Computed values

[r2SCAN-L] Cd4Pd2GaAl (P-6m2): volume per atom = 18.8 Å³ per atom
[PET-MAD-S 1.6 (machine-learned potential)] InCu₂BaSe₃S (Cm), -4.5% axial strain in the [010] direction: volume per atom = 24.6 Å³ per atom
[PBEsol] TlHg₂LiO₄ (I4̄2m) (remark: without LO-TO splitting): maximum zone-center phonon frequency (no LO-TO splitting) = 472 cm⁻¹
[PBEsol+DMFT] Co2FeSi (Fm-3m), +1.8% shear strain between [001] and [110]: computed bandgap energy = 0.00 eV
[r2SCAN] HfW4Si3C8 (P3m1), -1.5% biaxial strain in the (0001) plane: lattice constant a = 3.117 angstrom, lattice parameter c = 22.84 angstrom, D_calc = 9.454 g/cm³, mean nearest-neighbour distance = 1.949 angstrom, minimum distance from C to its nearest neighbors = 1.880 angstrom, distance from C to its farthest first-shell neighbor = 2.212 angstrom
[PBEsol] V₂Sr₂O₇ (C2/m): hole effective mass (harmonic mean over directions) = 2.821 m0
[PBEsol] Ga₄In₃SbAs₆ (R3m), -2% isotropic strain within the (0001) plane: volume per atom = 25.2 Å³ per atom
[rev-vdW-DF2] SnVSe₃Te (C2/m), same cell size and shape as VPtSe₃Te: magnetic moment per atom = 0.13 μB/atom